When K₂NaCo(CN)₆ (space group P2₁/c, No. 14) is calculated with DFT-r2SCAN, the mean Bader atomic volume of potassium is 21.9 Å3, the mean Bader atomic volume of sodium is 8.8 Å3, the mean Bader atomic volume of cobalt is 7.7 Å3, the mean Bader atomic volume of carbon is 10.6 Å3 and the mean Bader atomic volume of nitrogen is 23.6 Å3.

When C₁₂H₁₀Cl₃NO₃S (space group P2₁/m, No. 11) is calculated with r²SCAN+rVV10, the mean Bader atomic volume of carbon is 10.4 Å3, the mean Bader atomic volume of hydrogen is 5.0 Å3, the mean Bader atomic volume of oxygen is 17.1 Å3, the mean Bader atomic volume of nitrogen is 13.1 Å3, the mean Bader atomic volume of sulfur is 5.0 Å3 and the mean Bader atomic volume of chlorine is 30.9 Å3.

We ran r²SCAN+rVV10 on BaSr₂Al₂Sb₄ (space group C2/m, No. 12) and found that its mean Bader atomic volume of barium is 27.4 Å3, its mean Bader atomic volume of strontium is 22.5 Å3, its mean Bader atomic volume of aluminum is 13.0 Å3 and its mean Bader atomic volume of antimony is 49.0 Å3.

We ran DFT-r2SCAN on Mg₄CuAu₂ (space group R3̄m, No. 166) and found that its mean Bader atomic volume of magnesium is 6.5 Å3, its mean Bader atomic volume of copper is 20.7 Å3 and its mean Bader atomic volume of gold is 41.1 Å3.